According to r2SCAN, magnesium monosulfide (space group P63mc, no. 186) has a bulk-to-shear modulus ratio of 2.82, a P-wave velocity VP of 6.54 km/s, a speed of sound (transverse waves) of 3.21 km/s, a mean sound velocity vm of 3.60 km/s, a Debye characteristic temperature of 379 K and a κph,min of 0.90 W/m·K.
At the r2SCAN level, ScRuPtAl (space group F-43m, no. 216) (remark: metallic, and in good metals electrons carry most of the heat) shows a bulk-to-shear modulus ratio of 1.84, a P-wave velocity VP of 5.65 km/s, a speed of sound (transverse waves) of 3.18 km/s, a mean sound velocity vm of 3.53 km/s, a Debye characteristic temperature of 426 K and a κph,min of 1.1 W/m·K.
According to r2SCAN, LaFeNiP2 (space group I-4m2, no. 119) (remark: metallic, and in good metals electrons carry most of the heat) has a bulk-to-shear modulus ratio of 1.93, a P-wave velocity VP of 5.34 km/s, a speed of sound (transverse waves) of 2.96 km/s, a mean sound velocity vm of 3.29 km/s, a Debye characteristic temperature of 385 K and a κph,min of 0.97 W/m·K.
At the r2SCAN level, DyTiSi (space group P4/nmm, no. 129) (remark: metallic, and in good metals electrons carry most of the heat) shows a bulk-to-shear modulus ratio of 1.58, a P-wave velocity VP of 5.21 km/s, a speed of sound (transverse waves) of 3.06 km/s, a mean sound velocity vm of 3.39 km/s, a Debye characteristic temperature of 369 K and a κph,min of 0.84 W/m·K.
According to r2SCAN, YbZnIn (space group P63/mmc, no. 194) (remark: metallic, and in good metals electrons carry most of the heat) has a bulk-to-shear modulus ratio of 1.42, a P-wave velocity VP of 3.48 km/s, a speed of sound (transverse waves) of 2.10 km/s, a mean sound velocity vm of 2.32 km/s, a Debye characteristic temperature of 244 K and a κph,min of 0.53 W/m·K.
According to r2SCAN, CdCrO4 (space group Cmcm) has a bulk-to-shear modulus ratio of 2.19, a P-wave velocity VP of 4.63 km/s, a speed of sound (transverse waves) of 2.47 km/s, a mean sound velocity vm of 2.75 km/s, a Debye characteristic temperature of 338 K and a κph,min of 0.90 W/m·K.
At the r2SCAN level, Ag10Si4O13 (space group P-1, no. 2) shows a bulk-to-shear modulus ratio of 4.65, a P-wave velocity VP of 3.86 km/s, a speed of sound (transverse waves) of 1.58 km/s, a mean sound velocity vm of 1.79 km/s, a Debye characteristic temperature of 223 K and a κph,min of 0.68 W/m·K.
According to r2SCAN+rVV10, V2S (space group P4/nmm, no. 129) (remark: metallic, and in good metals electrons carry most of the heat) has a bulk-to-shear modulus ratio of 1.29, a P-wave velocity VP of 5.61 km/s, a speed of sound (transverse waves) of 3.46 km/s, a mean sound velocity vm of 3.82 km/s, a Debye characteristic temperature of 469 K and a κph,min of 1.2 W/m·K.
At the r2SCAN level, C15 TiCo2 (space group Fd-3m, no. 227) (remark: metallic, and in good metals electrons carry most of the heat) shows a bulk-to-shear modulus ratio of 2.24, a P-wave velocity VP of 6.22 km/s, a speed of sound (transverse waves) of 3.29 km/s, a mean sound velocity vm of 3.67 km/s, a Debye characteristic temperature of 472 K and a κph,min of 1.3 W/m·K.
According to r2SCAN, SrAgZnGe2 (space group I-4m2, no. 119) (remark: metallic, and in good metals electrons carry most of the heat) has a bulk-to-shear modulus ratio of 1.71, a P-wave velocity VP of 4.27 km/s, a speed of sound (transverse waves) of 2.44 km/s, a mean sound velocity vm of 2.71 km/s, a Debye characteristic temperature of 294 K and a κph,min of 0.67 W/m·K.
According to r2SCAN, Ba2Pd4AlSn (space group P-3m1) (remark: metallic, and in good metals electrons carry most of the heat) has a bulk-to-shear modulus ratio of 2.74, a P-wave velocity VP of 3.53 km/s, a speed of sound (transverse waves) of 1.75 km/s, a mean sound velocity vm of 1.97 km/s, a Debye characteristic temperature of 200 K and a κph,min of 0.46 W/m·K.
At the r2SCAN level, SrMg(SO4)2 (space group R-3, no. 148) shows a bulk-to-shear modulus ratio of 1.54, a P-wave velocity VP of 5.77 km/s, a speed of sound (transverse waves) of 3.40 km/s, a mean sound velocity vm of 3.77 km/s, a Debye characteristic temperature of 494 K and a κph,min of 1.4 W/m·K.